Simulation summary

Formula  Case  Method  Remark  E_slab+ads − E_slab − E_ads,free [eV]
PH3 adsorbed on bare Mo(110)  coverage 0.89 per nm², intact  r2SCAN+rVV10  this method missed its lab check; at best metastable, as a reacted form is lower in r2SCAN+rVV10  -0.52
AlMe2Cl adsorbed on α-cristobalite SiO2(101) with 4.9 single silanols per nm²  coverage 0.61 per nm², intact  RPA+rSE@PBEsol//r2SCAN+rVV10  not checked against measurements; counts from the monomer, though the vapour can be largely dimers  -1.35